Calculated properties

Task: estimate the transition-state theory on r2SCAN+rVV10 (no better than guessing on published processes) result for the initial uptake of HfCl4 after the inhibitor diethyl disulfide (100 Pa; a layer with a one-molecule gap in each cell wherever it stays) on pristine W(110) compared with an amorphous Si₃N₄ surface carrying 4.3 NH₂ and 4.3 NH groups per nm² (under 10 Pa of precursor) (remark: this method missed its lab check on sticking probabilities; first steps on ideal surfaces, not a film's selectivity; one patch of a glass that a learned potential made; the slab has a lower form; this approach missed its lab check on selectivity; uptake on Si3N4 may be too high; uptake on W(110) is rough).
Answer: log10 of the W(110)/Si₃N₄ uptake rate ratio at 150 °C 0.0, log10 of the W(110)/Si₃N₄ uptake rate ratio at 250 °C -0.1 and log10 of the W(110)/Si₃N₄ uptake rate ratio at 350 °C -0.5